{"compound": "GaSe", "space_group": "C2/m, monoclinic", "experiment": "GaSe (phase not stated): hole mass = 0.5 m_e (density-of-states, approximate value, p-type, Hall constant)", "method": "r²SCAN+rVV10, averaged at 300 K", "average hole effective mass [m_0]": 0.81}
{"compound": "RaBaSn2O6", "space_group": "P4/mmm", "method": "r²SCAN, averaged at 300 K", "average hole effective mass [m_0]": 2.05}
{"compound": "NbTl3S4", "space_group": "I-43m, cubic", "method": "r²SCAN, averaged at 300 K", "average hole effective mass [m_0]": 1.00}
{"compound": "NiAs-type BaO", "experiment": "BaO (phase not stated): electron mass = 0.59 m_e (600 K, Hall mobility)", "method": "a calculation of effective masses (r²SCAN on HSE06's structure, without spin-orbit coupling)", "average hole effective mass [m_0]": 1.665, "conduction-band density of states effective mass [m_0]": 0.581, "minimum directional electron effective mass [m_0]": 0.379, "largest principal value of the conduction-band effective mass tensor [m_0]": 0.688, "energy separation to the next conduction band at the CBM [eV]": 1.85, "hole DOS mass [m_0]": 2.578}
{"compound": "ZnAg2TeI2", "space_group": "P3m1, trigonal", "method": "r²SCAN+rVV10, averaged at 300 K", "average hole effective mass [m_0]": 1.17}
{"compound": "HgBr2", "space_group": "P-3m1", "method": "r²SCAN+rVV10, averaged at 300 K", "average hole effective mass [m_0]": 1.14}
{"compound": "I-AuBr", "method": "r²SCAN+D4, averaged at 300 K", "average hole effective mass [m_0]": 0.74}
{"compound": "CrAcS3", "space_group": "Imma, orthorhombic", "method": "r²SCAN+rVV10, averaged at 300 K", "average hole effective mass [m_0]": 0.45}
{"compound": "RbSbS2", "space_group": "P-1, triclinic", "method": "r²SCAN, averaged at 300 K", "average hole effective mass [m_0]": 4.877}
{"compound": "CsTlCl2", "space_group": "Pm", "method": "r²SCAN, averaged at 300 K", "average hole effective mass [m_0]": 0.784}
{"compound": "Tl3AsO4", "space_group": "Imm2, orthorhombic", "method": "a calculation of effective masses (r²SCAN on HSE06's structure, without spin-orbit coupling)", "average hole effective mass [m_0]": 2.39, "conduction-band density of states effective mass [m_0]": 1.04, "minimum directional electron effective mass [m_0]": 0.39, "largest principal value of the conduction-band effective mass tensor [m_0]": 0.45, "energy separation to the next conduction band at the CBM [eV]": 1.77, "hole DOS mass [m_0]": 6.30}
{"compound": "AlOI", "space_group": "Pmmn, orthorhombic", "method": "r²SCAN, averaged at 300 K", "average hole effective mass [m_0]": 0.63}
{"compound": "YTl2SbS4", "space_group": "P2/m, monoclinic", "method": "PBE, averaged at 300 K", "average hole effective mass [m_0]": 0.48}
{"compound": "CaTlI3", "space_group": "Cmcm, orthorhombic", "method": "r²SCAN, averaged at 300 K", "average hole effective mass [m_0]": 1.68}
{"compound": "AlInCdTe4", "space_group": "I-4, tetragonal", "method": "r²SCAN+rVV10, averaged at 300 K", "average hole effective mass [m_0]": 0.53}
{"compound": "α-SrCN2", "space_group": "Pnma", "method": "r²SCAN, averaged at 300 K", "average hole effective mass [m_0]": 1.55}
{"compound": "ZnLiKO2", "space_group": "C2/m, monoclinic", "method": "r²SCAN, averaged at 300 K", "average hole effective mass [m_0]": 2.88}
{"compound": "BeZn3S4", "space_group": "Pm, monoclinic", "method": "r²SCAN, averaged at 300 K", "average hole effective mass [m_0]": 0.89}
{"compound": "Sr2MgB2O6", "space_group": "C2/m, monoclinic", "method": "r²SCAN, averaged at 300 K", "average hole effective mass [m_0]": 1.88}
{"compound": "ThTeO5", "space_group": "Immm, orthorhombic", "method": "r²SCAN, averaged at 300 K", "average hole effective mass [m_0]": 3.53}
{"compound": "α-SnSe", "space_group": "Pnma", "experiment": "hole mass = 0.15 m_e (orthorhombic, density-of-states)", "method": "r²SCAN+rVV10, averaged at 300 K", "average hole effective mass [m_0]": 0.19}
{"compound": "ordered Sn0.5Ge0.5Te", "space_group": "R3m, rhombohedral", "method": "r²SCAN+rVV10, averaged at 300 K", "average hole effective mass [m_0]": 0.16}
{"compound": "1T-GeI2", "method": "r²SCAN+D4, averaged at 300 K", "average hole effective mass [m_0]": 1.13}
{"compound": "AlLiNa4S4", "space_group": "I222, orthorhombic", "method": "a calculation of effective masses (r²SCAN on HSE06's structure, without spin-orbit coupling)", "average hole effective mass [m_0]": 2.91, "conduction-band density of states effective mass [m_0]": 0.32, "minimum directional electron effective mass [m_0]": 0.31, "largest principal value of the conduction-band effective mass tensor [m_0]": 0.37, "energy separation to the next conduction band at the CBM [eV]": 0.95, "hole DOS mass [m_0]": 7.78}
{"compound": "MgGeN2", "space_group": "I-42d, tetragonal", "method": "a calculation of effective masses (r²SCAN on HSE06's structure, without spin-orbit coupling)", "average hole effective mass [m_0]": 1.16, "conduction-band density of states effective mass [m_0]": 0.25, "minimum directional electron effective mass [m_0]": 0.24, "largest principal value of the conduction-band effective mass tensor [m_0]": 0.27, "energy separation to the next conduction band at the CBM [eV]": 0.71, "hole DOS mass [m_0]": 1.32}
{"compound": "Mn3GeS4", "space_group": "I4/mmm", "method": "r²SCAN+rVV10, averaged at 300 K", "average hole effective mass [m_0]": 0.17}
{"compound": "Mg4CaO5", "space_group": "R-3m, rhombohedral", "method": "a calculation of effective masses (r²SCAN on HSE06's structure, without spin-orbit coupling)", "average hole effective mass [m_0]": 1.78, "conduction-band density of states effective mass [m_0]": 3.65, "minimum directional electron effective mass [m_0]": 0.70, "energy separation to the next conduction band at the CBM [eV]": 3.91, "hole DOS mass [m_0]": 1.90, "smallest principal effective mass of holes [m_0]": 0.98}
{"compound": "AlSrSiH", "space_group": "P3m1, trigonal", "method": "r²SCAN+rVV10, averaged at 300 K", "average hole effective mass [m_0]": 0.66}
{"compound": "BiTlS2", "space_group": "Fd-3m, cubic", "method": "r²SCAN+rVV10, averaged at 300 K", "average hole effective mass [m_0]": 0.19}
{"compound": "cubic perovskite TiPbO3", "method": "r²SCAN, averaged at 300 K", "average hole effective mass [m_0]": 0.481}
{"compound": "MnGeTe2", "space_group": "Pm, monoclinic", "method": "r²SCAN+rVV10, averaged at 300 K", "average hole effective mass [m_0]": 0.12}
{"compound": "GeAsTe4I3", "space_group": "P3m1, trigonal", "method": "r²SCAN+D4, averaged at 300 K", "average hole effective mass [m_0]": 2.07}